First-principles data

Formula, Case, Method, Remark, Result
gas-phase reaction MoOF4 + SiH3NHSiH3 → Mo(N(SiH3)2)(OH)F4, second reactant: a molecular model of an imide bridge; surface modeled: silicon nitride, transition-state theory with Eckart tunneling on CCSD(T)//ωB97X-D3(BJ), "not checked against measurements; its basis overbinds saddles with such heavy atoms, so the barrier is probably too low", log₁₀ of the rate coefficient in cm³ molecule⁻¹ s⁻¹ at 100 °C in the high-pressure limit -36.7; log₁₀ of the rate coefficient in cm³ molecule⁻¹ s⁻¹ at 200 °C in the high-pressure limit -32.2; log₁₀ of the rate coefficient in cm³ molecule⁻¹ s⁻¹ at 300 °C in the high-pressure limit -29.3; log₁₀ of the rate coefficient in cm³ molecule⁻¹ s⁻¹ at 400 °C in the high-pressure limit -27.1
protolytic elimination of HI from HfI4 + CH3OH to form Hf(CH3O)I3 in the gas phase, -, transition-state theory with Eckart tunneling on PBE0-D3(BJ)//ωB97X-D3(BJ), the same calculation in ωB97M-V missed its lab check on rates, log₁₀ of the rate coefficient in cm³ molecule⁻¹ s⁻¹ at 100 °C in the high-pressure limit -14.3; log₁₀ of the rate coefficient in cm³ molecule⁻¹ s⁻¹ at 200 °C in the high-pressure limit -14.1; log₁₀ of the rate coefficient in cm³ molecule⁻¹ s⁻¹ at 300 °C in the high-pressure limit -14.0; log₁₀ of the rate coefficient in cm³ molecule⁻¹ s⁻¹ at 400 °C in the high-pressure limit -13.9
gas-phase oxidative-addition pathway from Mo(C6H6)(CO)2 + NH3 to MoH(C6H6)(NH2)(CO)2, -, transition-state theory with Eckart tunneling on r2SCAN-D4//ωB97X-D3(BJ), the same calculation in ωB97M-V missed its lab check on rates; may be far slower at low pressure; the pair may be trapped as a complex, log₁₀ of the rate coefficient in cm³ molecule⁻¹ s⁻¹ at 100 °C in the high-pressure limit -15.6; log₁₀ of the rate coefficient in cm³ molecule⁻¹ s⁻¹ at 200 °C in the high-pressure limit -15.1; log₁₀ of the rate coefficient in cm³ molecule⁻¹ s⁻¹ at 300 °C in the high-pressure limit -14.7; log₁₀ of the rate coefficient in cm³ molecule⁻¹ s⁻¹ at 400 °C in the high-pressure limit -14.4
gas-phase oxidative-addition pathway from Ni(CO)3 + SiH2Cl2 to Ni(SiH2Cl)Cl(CO)3, -, transition-state theory with Eckart tunneling on PBE0-D3(BJ)//ωB97X-D3(BJ), the same calculation in ωB97M-V missed its lab check on rates; may be far slower at low pressure, log₁₀ of the rate coefficient in cm³ molecule⁻¹ s⁻¹ at 100 °C in the high-pressure limit -29.1; log₁₀ of the rate coefficient in cm³ molecule⁻¹ s⁻¹ at 200 °C in the high-pressure limit -26.1; log₁₀ of the rate coefficient in cm³ molecule⁻¹ s⁻¹ at 300 °C in the high-pressure limit -24.1; log₁₀ of the rate coefficient in cm³ molecule⁻¹ s⁻¹ at 400 °C in the high-pressure limit -22.7
ligand-exchange reaction TaCl5 + Al(N(CH3)2)3 → Ta(N(CH3)2)Cl4 + Al(N(CH3)2)2Cl in the gas phase, -, transition-state theory with Eckart tunneling on r2SCAN-D4//ωB97X-D3(BJ), "not checked against measurements; in ωB97M-V at 300 °C it's limited by collisions, so only an upper bound; a lower saddle may exist; overstated, as the saddle lies below the reactants; the pair may be trapped as a complex", log₁₀ of the rate coefficient in cm³ molecule⁻¹ s⁻¹ at 100 °C in the high-pressure limit -9.7; log₁₀ of the rate coefficient in cm³ molecule⁻¹ s⁻¹ at 200 °C in the high-pressure limit -9.9; log₁₀ of the rate coefficient in cm³ molecule⁻¹ s⁻¹ at 300 °C in the high-pressure limit -10.8; log₁₀ of the rate coefficient in cm³ molecule⁻¹ s⁻¹ at 400 °C in the high-pressure limit -11.5
gas-phase reaction Hf(CH3O)3Cp + cyclo[NHSiH2NHSiH2] → Hf(cyclo[NSiH2NHSiH2])(CH3O)2Cp + CH3OH, second reactant: a molecular model of a silazane ring of two Si; surface modeled: silicon nitride, transition-state theory with Eckart tunneling on PBE0-D3(BJ)//ωB97X-D3(BJ), not checked against measurements; a structure keeps a stray imaginary mode, log₁₀ of the rate coefficient in cm³ molecule⁻¹ s⁻¹ at 100 °C in the high-pressure limit -21.4; log₁₀ of the rate coefficient in cm³ molecule⁻¹ s⁻¹ at 200 °C in the high-pressure limit -20.3; log₁₀ of the rate coefficient in cm³ molecule⁻¹ s⁻¹ at 300 °C in the high-pressure limit -19.6; log₁₀ of the rate coefficient in cm³ molecule⁻¹ s⁻¹ at 400 °C in the high-pressure limit -19.0
ligand-exchange pathway from B(CH3)3 + AlCl3 to BCl(CH3)2 + Al(CH3)Cl2 in the gas phase, -, transition-state theory with Eckart tunneling on PBE0-D3(BJ)//ωB97X-D3(BJ), not checked against measurements, log₁₀ of the rate coefficient in cm³ molecule⁻¹ s⁻¹ at 100 °C in the high-pressure limit -17.5; log₁₀ of the rate coefficient in cm³ molecule⁻¹ s⁻¹ at 200 °C in the high-pressure limit -16.9; log₁₀ of the rate coefficient in cm³ molecule⁻¹ s⁻¹ at 300 °C in the high-pressure limit -16.4; log₁₀ of the rate coefficient in cm³ molecule⁻¹ s⁻¹ at 400 °C in the high-pressure limit -16.0
protolytic elimination of CH3CHCH2 from Ir(CH2CHCH2)(CO)3 + N2H4 to form Ir(NH2NH)(CO)3 in the gas phase, -, transition-state theory with Eckart tunneling on r2SCAN-D4//ωB97X-D3(BJ), the same calculation in ωB97M-V missed its lab check on rates, log₁₀ of the rate coefficient in cm³ molecule⁻¹ s⁻¹ at 100 °C in the high-pressure limit -19.1; log₁₀ of the rate coefficient in cm³ molecule⁻¹ s⁻¹ at 200 °C in the high-pressure limit -18.3; log₁₀ of the rate coefficient in cm³ molecule⁻¹ s⁻¹ at 300 °C in the high-pressure limit -17.6; log₁₀ of the rate coefficient in cm³ molecule⁻¹ s⁻¹ at 400 °C in the high-pressure limit -17.1
ligand-exchange pathway from CrO2Cl2 + Al(CH3)3 to CrO2(CH3)Cl + Al(CH3)2Cl in the gas phase, -, transition-state theory with Eckart tunneling on ωB97M-V//ωB97X-D3(BJ), not checked against measurements, log₁₀ of the rate coefficient in cm³ molecule⁻¹ s⁻¹ at 100 °C in the high-pressure limit -17.4; log₁₀ of the rate coefficient in cm³ molecule⁻¹ s⁻¹ at 200 °C in the high-pressure limit -17.0; log₁₀ of the rate coefficient in cm³ molecule⁻¹ s⁻¹ at 300 °C in the high-pressure limit -16.7; log₁₀ of the rate coefficient in cm³ molecule⁻¹ s⁻¹ at 400 °C in the high-pressure limit -16.4
the gas-phase addition MoO2I2 + H2 → Mo(OH)2I2, -, transition-state theory with Eckart tunneling on r2SCAN-D4//ωB97X-D3(BJ), "not checked against measurements; needs a change of spin, so may be far slower; may be far slower at low pressure; a path in another spin may be far faster", common logarithm of the limiting high-pressure second-order rate constant in cm³/(molecule·s) at 100 °C via the singlet pathway -38.6; common logarithm of the limiting high-pressure second-order rate constant in cm³/(molecule·s) at 200 °C via the singlet pathway -34.0; common logarithm of the limiting high-pressure second-order rate constant in cm³/(molecule·s) at 300 °C via the singlet pathway -30.5; common logarithm of the limiting high-pressure second-order rate constant in cm³/(molecule·s) at 400 °C via the singlet pathway -27.9
"MoO2Br2 + CH3 → MoO2Br + CH3Br (abstraction, gas phase)", -, transition-state theory with Eckart tunneling on ωB97M-V//ωB97X-D3(BJ), not checked against measurements, log₁₀ of the rate coefficient in cm³ molecule⁻¹ s⁻¹ at 100 °C in the high-pressure limit -19.4; log₁₀ of the rate coefficient in cm³ molecule⁻¹ s⁻¹ at 200 °C in the high-pressure limit -18.1; log₁₀ of the rate coefficient in cm³ molecule⁻¹ s⁻¹ at 300 °C in the high-pressure limit -17.2; log₁₀ of the rate coefficient in cm³ molecule⁻¹ s⁻¹ at 400 °C in the high-pressure limit -16.5
ligand-exchange pathway from SnCl2 + Si2H6 to SnHCl + SiH3SiH2Cl in the gas phase, -, transition-state theory with Eckart tunneling on ωB97M-V//ωB97X-D3(BJ), not checked against measurements, log₁₀ of the rate coefficient in cm³ molecule⁻¹ s⁻¹ at 100 °C in the high-pressure limit -25.2; log₁₀ of the rate coefficient in cm³ molecule⁻¹ s⁻¹ at 200 °C in the high-pressure limit -22.9; log₁₀ of the rate coefficient in cm³ molecule⁻¹ s⁻¹ at 300 °C in the high-pressure limit -21.4; log₁₀ of the rate coefficient in cm³ molecule⁻¹ s⁻¹ at 400 °C in the high-pressure limit -20.3